Simulation summary

A Mn interstitial (Mn_i) in tetragonal lead titanate (P4mm, tetragonal) was studied in HSE06 (remark: a lower state may be missing; a further charge may be stable; this method missed its lab check), where its highest stable charge equals 3 e and its lowest stable charge equals 0.00 e.
A substitutional Ga impurity at the Hf site (GaHf) in ordered Hf0.5Zr0.5O2 (P-1, triclinic) (alloy with ordered site occupancies) was studied in r2SCAN with HSE06 band edges (remark: a further charge may be stable; this method missed its lab check), where its highest stable charge equals 1 e and its lowest stable charge equals -1 e.
Within HSE06, a substitutional Ce impurity at the Al site (CeAl) in magnesium aluminate spinel (remark: not checked against measurements) is found to have a highest stable charge of 1 e.
Within r2SCAN+rVV10 with HSE06 band edges, a substitutional As impurity at the Te site (AsTe) in rhombohedral Bi3SbTe6 (R-3m, rhombohedral) (ordered alloy, 3-fold Bi-coordinated 6c site, mean host bond length 3.07 Å) (remark: this method missed its lab check) is found to have a highest stable charge of 0.00 e and a lowest stable charge of -1 e.
Co on Hf's site in free-standing monolayer 1T-HfSe2 was studied in HSE06, where its highest stable charge equals 0.00 e and its lowest stable charge equals -2 e.
A Cu interstitial (Cu_i) in cubic ordered Mg0.75Cd0.25Te (P-43m, cubic) (alloy with ordered site occupancies) was studied in r2SCAN+rVV10 with HSE06 band edges (remark: a lower state may be missing; a further charge may be stable), where its highest stable charge equals 1 e and its lowest stable charge equals -1 e.
Within DD-RSH-CAM, a substitutional Ba impurity at the Al site (BaAl) in monoclinic ordered Ga0.125Al0.875N (Cm, monoclinic) (ordered compound, not a random alloy, Wyckoff site 2a, 4 × N at d_avg = 1.90 Å) (remark: a lower state may be missing; a further charge may be stable; this method missed its lab check) is found to have a highest stable charge of 3 e and a lowest stable charge of -1 e.
A substitutional Re impurity at the Y site (ReY) in trigonal yttrium oxyfluoride was studied in r2SCAN with HSE06 band edges (remark: the carriers may be the host's own; a charge may not be stable; a further charge may be stable), where its highest stable charge equals 4 e.
A substitutional B impurity at the P site (BP) in cubic ordered In0.25Al0.75P (P-43m, cubic) (alloy with ordered site occupancies) was studied in r2SCAN with HSE06 band edges, where its highest stable charge equals 1 e and its lowest stable charge equals -2 e.
Within HSE06, a substitutional Re impurity at the Al site (ReAl) in cubic ordered Ga0.25Al0.75P (P-43m, cubic) (alloy with ordered site occupancies) (remark: a charge may not be stable) is found to have a highest stable charge of 2 e.
Re on Al's site in luzonite Ga3AlAs4 (P-43m) (an ordered alloy) was studied in r2SCAN with HSE06 band edges (remark: a charge may not be stable), where its highest stable charge equals 2 e and its lowest stable charge equals -1 e.
Within HSE06, a substitutional Si impurity at the Mg site (SiMg) in cubic ordered Mg0.25Zn0.75Se (P-43m, cubic) (alloy with ordered site occupancies) is found to have a highest stable charge of 2 e and a lowest stable charge of 0.00 e.